Simulation summary

[PBE+D3(BJ)] quartz-type GeO₂, (0001) face, 9.5 Å thick film (remark: doubtful: it includes the strain energy of another functional's geometry): specific surface energy = 1.17 J m-2
[PET-OMat-S (machine-learned potential)] YAlSc₈N₁₀ in Cmmm: isotropic shear modulus μ (Hill approximation) = 144.9 GPa, Young's modulus E in the Hill approximation = 346.6 GPa, maximum phonon frequency at Γ (simulation cell) = 629.9 cm⁻¹, ΔH_mix relative to YSc₄N₅ (I4/mmm) and AlSc₄N₅ (I4/mmm) = 23.33 meV/atom, polycrystalline Poisson's ratio ν (Hill average) = 0.196, polycrystalline longitudinal sound velocity = 9.344 km/s
[r²SCAN] Ti₃Ta₂Si₃ in Ama2, As_Si (site 3 of 3), site fraction 1/12: cell length a = 5.175 angstrom, lattice parameter b = 7.484 angstrom, unit-cell parameter c = 12.96 angstrom, average distance from the dopant site to its 11 nearest neighbors = 2.774 angstrom, atomic volume change ΔΩ/Ω_0 = 0.300 %
[optB88-vdW] NaReO₄ in I4₁/a, (001) face, 5.8 Å thick film (remark: doubtful: it includes the strain energy of another functional's geometry): specific surface energy = 0.34 J m-2
[GGA-PBEsol] RhCo in R3̄m, (112̄0) face, 7.9 Å thick film: density of states within about 0.2 eV of the Fermi energy = 1.504 states/eV per atom, spin polarization near the Fermi level = -28.68 %, highest spin magnetic moment among all atomic sites = 1.975 Bohr magnetons
[GGA-PBE] antifluorite Ir₂P, (111) face, 16.1 Å thick film: specific surface energy = 1.83 J m-2
[GGA-PBEsol] PtPdSe2S2 in P21/c (remark: doubtful: the gap is so narrow that the bands may be inverted): electron effective mass m* = 0.62 mₑ
[PBE+D3(BJ)] As in Cmce, 2D form, layer count 3: work function = 4.29 eV [measured: As (R-3m): work function 3.7 eV]